DFT results

Crystal	Case	Functional	Remark	in-plane surface stress τ in the direction of the 7.14 Å cell vector (positive in tension) [N/m]	Surface stress in the in-plane direction orthogonal to the 7.14 Å edge of the surface cell (positive values tensile) [N/m]	abs. shear surface stress (along the 7.14 Å cell axis) [N/m]
free-standing Hf0.5Zr0.5O2 slab (parent phase: polar orthorhombic Pca21, orientation: (111), cation layers: 5)	(1×2) slab polarized along c, alternating planes of hafnium and zirconium, 1 O²⁻ per 91 Å² cell taken from the negative face and placed on the positive face	r2SCAN+rVV10	not checked against measurements	4.13	3.75	0.72